DFT results

DFT (r2SCAN) gives SrPd₄SnAs₂ (P4/mmm) a states at the Fermi level of 0.39 per eV per atom.
DFT (r2SCAN) gives Sr₂Ir₁₂Si₇ (P6̄) a states at the Fermi level of 0.37 per eV per atom.
DFT (r2SCAN) predicts that Cu₂MnSb (P4/mmm) has a states at the Fermi level of 0.42 per eV per atom.
DFT (r2SCAN) predicts that SrMnHf₂N₄ (Cmcm) has a states at the Fermi level of 0.086 per eV per atom.
DFT (r2SCAN) gives CrNi₅Ir₆ (C2/m) a states at the Fermi level of 1.02 per eV per atom.
DFT (r2SCAN) predicts that Y6C2Se2S (C2/m) has a states at the Fermi level of 0.30 per eV per atom.
DFT (r2SCAN) gives MgAuZn₃ (P2₁/m) a states at the Fermi level of 0.32 per eV per atom.
DFT (r2SCAN) predicts that Ca₅In₂Ge (I4/mcm) has a states at the Fermi level of 0.65 per eV per atom.
DFT (r2SCAN) gives Ta₄GaAl (P4/mcc) a states at the Fermi level of 0.53 per eV per atom.
DFT (r2SCAN) predicts that Ti₂Rh₂Au (P4/mbm) has a states at the Fermi level of 0.66 per eV per atom.
DFT (r2SCAN) predicts that Sr₂Mg₁₅Ag₂ (R3̄m) has a states at the Fermi level of 0.46 per eV per atom.
r²SCAN+U+rVV10 gives RbPbMn₂I₈ (P3̄) a states at the Fermi level of 0.47 per eV per atom.
DFT (r2SCAN) predicts that Sc6Ni5Ru (Cmmm) has a states at the Fermi level of 0.63 per eV per atom.
DFT (r2SCAN) predicts that TbFe₂B₂ (I4/mmm) has a states at the Fermi level of 0.42 per eV per atom.
DFT (r2SCAN) predicts that CeCrGe₃ (P6₃/mmc) has a states at the Fermi level of 0.34 per eV per atom.
DFT (r2SCAN) predicts that cobalt digermanide (CoGe₂) (Cmce) has a states at the Fermi level of 0.33 per eV per atom.
DFT (r2SCAN) predicts that SrNi₅Sb₃ (Cmcm) has a states at the Fermi level of 0.51 per eV per atom.
DFT (r2SCAN) gives BaNiPdGa (R3m) a states at the Fermi level of 0.53 per eV per atom.
DFT (r2SCAN) gives Mg₂In₇ (P3̄1m) a states at the Fermi level of 0.39 per eV per atom.
DFT (r2SCAN) predicts that Cu₅AuZn₇ (Imm2) has a states at the Fermi level of 0.25 per eV per atom.
DFT (r2SCAN) predicts that ZrTi₅Co₄ (P4/mmm) has a states at the Fermi level of 0.69 per eV per atom.
DFT (r2SCAN) predicts that Chevrel-phase Mo₃S₄ has a states at the Fermi level of 0.58 per eV per atom.
DFT (r2SCAN) gives CaCoRhSi₂ (I4̄m2) a states at the Fermi level of 0.31 per eV per atom.
DFT (r2SCAN) gives BaPt₅Ge₂ (Immm) a states at the Fermi level of 0.33 per eV per atom.
r²SCAN+rVV10 predicts that NiZr2Te4 (Cm) has a states at the Fermi level of 0.14 per eV per atom.
DFT (r2SCAN) predicts that Y₁₁Ni₄Ge₆ (C2/m) has a states at the Fermi level of 0.58 per eV per atom.
DFT (r2SCAN) gives MgScTa₂N₄ (P2/m) a states at the Fermi level of 0.31 per eV per atom.
DFT (r2SCAN) gives YMg9Pd2 (I41/amd) a states at the Fermi level of 0.65 per eV per atom.
DFT (r2SCAN) gives Ta₄NbGe₃ (I4/mcm) a states at the Fermi level of 0.42 per eV per atom.
DFT (r2SCAN) predicts that SrPdAl₆ (P4/mmm) has a states at the Fermi level of 0.24 per eV per atom.
DFT (r2SCAN) gives CaAg₂Sn (Fm3̄m) a states at the Fermi level of 0.21 per eV per atom.
DFT (r2SCAN) predicts that La₉B₃C₆I₅ (Pmmn) has a states at the Fermi level of 0.43 per eV per atom.